Simulation summary

Q: What does r²SCAN on r²SCAN+rVV10 geometries give for a surface O atom (bonded to 2 Hf; 0.7 Å below the adsorbate-free surface's top heavy atom) beside the adsorbed product of the step O-H* + (O)2Hf(NEtMe)2* → (O)3Hf(NEtMe)* + HNEtMe (earlier: Hf(NEtMe)4 binds at O-H and loses NEtMe as HNEtMe, then the grafted group loses NEtMe as HNEtMe to another O-H) on hydroxylated monoclinic HfO2(-111), with 2.3 terminal OH and 2.3 bridging OH per nm² (coverage 0.76 per nm²) (remark: the product may have lower forms)?
A: The Bader effective charge of oxygen in the ground state is -1.20 e and the atoms-in-molecules (AIM) charge on O with the core vacancy present and its charge counted is -0.72 e.

Task: estimate the r²SCAN on r²SCAN+rVV10 geometries result for a surface O atom (bonded to Si, and to Ta of the adsorbate; 0.4 Å below the adsorbate-free surface's top heavy atom; one of 3 alike) beside the adsorbed product of the step O-H* + (O)2TaCl3* → (O)3TaCl2* + HCl (earlier: TaCl5 binds at O-H and loses Cl as HCl, then the grafted group loses Cl as HCl to another O-H) on a-SiO2 with OH coverage of 4.1 nm⁻² (coverage 0.69 × 10¹⁴ cm⁻²) (remark: one small patch, and a learned potential made the glass; the surface is metastable, as it has a lower form; the product may have lower forms).
Answer: Bader effective charge of oxygen in the ground state -1.38 e, atoms-in-molecules (AIM) charge on O with the core vacancy present and its charge counted -0.81 e and range of initial-state O 1s core-level shifts among like atoms (max − min) 0.40 eV

Task: estimate the r²SCAN on r²SCAN+rVV10 geometries result for a surface O atom (bonded to 4 Mg, and to W of the adsorbate; 0.5 Å above the adsorbate-free surface's top heavy atom) beside intact adsorbed WF6 on bare, unpassivated (100) MgO (coverage 0.71 × 10¹⁴ cm⁻²) (remark: a bond of the surface opens).
Answer: Bader effective charge of oxygen in the ground state -1.35 e

Q: What does r²SCAN on r²SCAN+rVV10 geometries give for an O atom (bonded to O of the surface; accepting 2 H bonds from O) of adsorbed atomic O on hydroxylated (0001) surface of α-Al2O3 with a bridging OH density of 15.3 nm⁻² (coverage 0.73 × 10¹⁴ cm⁻²)?
A: The Bader effective charge of oxygen in the ground state is -0.57 e.

Task: estimate the r²SCAN on r²SCAN+rVV10 geometries result for a surface O atom (bonded to 3 Mo, and to Ru of the adsorbate; 0.1 Å above the adsorbate-free surface's top heavy atom) beside reacted tricarbonyl(1,3-cyclohexadiene)ruthenium (split into C8H8O2Ru (on Mo and O) and CO (on Mo)) on p(2×1)-O/Mo(110) (0.5 ML, threefold hollow) (coverage 0.89 × 10¹⁴ cm⁻²) (remark: other products may be lower).
Answer: Bader effective charge of oxygen in the ground state -1.11 e and atoms-in-molecules (AIM) charge on O with the core vacancy present and its charge counted -0.77 e

Q: What does r2SCAN meta-GGA give for Ga-site Ta in ZnGaInO4 [P2/m] (row-ordered Ga/Zn, charge state +2)?
A: The q_Bader(O) for one atom 1.8 Å from the defect center is -1.21 e, the avg. Bader charge (3 O sites, 1.9 Å from defect center) is -1.25 e, the q_Bader(O) for one atom 2.1 Å from the defect center is -1.32 e, the q_Bader(Ga) for one atom 3.3 Å from the defect center is 1.90 e, the avg. Bader charge (2 Zn sites, 3.3 Å from defect center) is 1.32 e and the avg. Bader charge (2 Ga sites, 3.4 Å from defect center) is 1.93 e.

Q: What does r²SCAN on r²SCAN+rVV10 geometries give for an O atom (bonded to 3 Ru of the surface; accepting an H bond from O) of reacted O3 (split into H2O2 (with H2 from the slab, on Ru) and O (on Ru)) on 1 ML H(fcc)/Ru(0001) (coverage 0.99 × 10¹⁴ cm⁻²) (remark: other products may be lower)?
A: The Bader effective charge of oxygen in the ground state is -0.88 e, the atoms-in-molecules (AIM) charge on O with the core vacancy present and its charge counted is -0.67 e and the increase in the adsorbate's Bader electron population with the core hole (an overestimate of the charge transfer) is 0.80.

Task: estimate the r2SCAN meta-GGA result for Hf-site Au in ZrHfO4 [Pc] (polar orthorhombic phase, Hf and Zr in alternate (001) planes, charge -3, atom: O with 2 Zr at 2.05 to 2.17 Å and 1 Hf at 2.07 Å, 2.4 Å from the defect).
Answer: ground-state partial charge on oxygen from Bader analysis -1.30 e and change in O Bader charge relative to the perfect crystal 0.04 e

Task: estimate the r2SCAN meta-GGA result for Ga-site Al in monoclinic Ga2O3 (charge 0, on the Ga site with 6 O at 1.94 to 2.07 Å, atom: O with 2 Ga at 1.84 to 1.95 Å and 1 Al at 1.88 Å, 1.9 Å from the defect).
Answer: ground-state partial charge on oxygen from Bader analysis -1.40 e and change in O Bader charge relative to the perfect crystal -0.10 e

Task: estimate the r2SCAN meta-GGA result for Ge on Zr's site in monoclinic ZrO2 [P21/c] (charge -2, atom: O with 3 Zr at 2.10 to 2.16 Å and 1 Ge at 2.70 Å, 2.7 Å from the defect).
Answer: ground-state partial charge on oxygen from Bader analysis -1.32 e and change in O Bader charge relative to the perfect crystal 0.04 e

Task: estimate the r²SCAN on r²SCAN+rVV10 geometries result for an O atom (bonded to S) of gaseous thionyl chloride (SOCl2) (gas phase, single molecule).
Answer: Bader effective charge of oxygen in the ground state -1.18 e and atoms-in-molecules (AIM) charge on O with the core vacancy present and its charge counted -0.69 e

Q: What does r²SCAN on r²SCAN+rVV10 geometries give for a surface O atom (bonded to H and 3 In; 0.1 Å above the adsorbate-free surface's top heavy atom) beside reacted EtSH (split into C2H5S (on In) and H (on O)) on bare bixbyite In2O3(111) (coverage 0.56 per nm²) (remark: other products may be lower)?
A: The Bader effective charge of oxygen in the ground state is -1.32 e and the atoms-in-molecules (AIM) charge on O with the core vacancy present and its charge counted is -1.00 e.

Task: estimate the r2SCAN meta-GGA result for an O atom (bonded to 2 Zr at 2.05 to 2.10 Å and 1 Hf at 2.10 Å; 2.9 Å from the defect's centre; 3.6 Å into the orthorhombic Hf0.5Zr0.5O2 from the electrode's outer plane that the polarization points away from) at an O vacancy (1.3 Å outside the electrode's outer plane that the polarization points away from) in a stack of orthorhombic Hf0.5Zr0.5O2 thin film between (111)-oriented TiN electrodes, with 5.6 additional oxygen atoms per square nanometer (remark: one small model of the interface; the oxide has a head-to-head domain wall).
Answer: Bader atomic charge Q_B(O) in the electronic ground state -1.34 e and number of screening electrons drawn onto the core-hole atom in states within roughly 1 eV of the Fermi energy 0.00

Q: What does r²SCAN on r²SCAN+rVV10 geometries give for an O atom (in ClMoO2; bonded to Mo, and to Ge of the surface) of the adsorbed product of the step MoO2Cl2 → MoO2Cl* + Cl* on bare Ge(100), with buckled dimers (p(2×2)) (coverage 0.78 per nm²) (remark: the product may have lower forms; less sure, as electrons probably drifted into a level that the hole pulls down)?
A: The atoms-in-molecules (AIM) charge on O with the core vacancy present and its charge counted is -0.71 e and the increase in the adsorbate's Bader electron population with the core hole (an overestimate of the charge transfer) is 0.57.

Q: What does r²SCAN on r²SCAN+rVV10 geometries give for an O atom (in C5CrO5; bonded to C; one of 5 alike) of reacted Cr(CO)6 (split into C5CrO5 (on Cu) and CO (on Cu)) on bare Cu(111) (coverage 1.14 per nm²) (remark: other products may be lower)?
A: The Bader effective charge of oxygen in the ground state is -1.16 e, the atoms-in-molecules (AIM) charge on O with the core vacancy present and its charge counted is -0.74 e, the increase in the adsorbate's Bader electron population with the core hole (an overestimate of the charge transfer) is 0.78 and the range of initial-state O 1s core-level shifts among like atoms (max − min) is 0.07 eV.

Q: What does r²SCAN on r²SCAN+rVV10 geometries give for a surface O atom (bonded to 3 Ir, and to Hf of the adsorbate; 0.1 Å above the adsorbate-free surface's top heavy atom) beside intact adsorbed Hf(NMe2)4 on Ir(111) with one fcc-bound O atom per four top-layer Ir atoms (2×2 periodicity) (coverage 0.98 × 10¹⁴ cm⁻²)?
A: The Bader effective charge of oxygen in the ground state is -0.98 e and the atoms-in-molecules (AIM) charge on O with the core vacancy present and its charge counted is -0.71 e.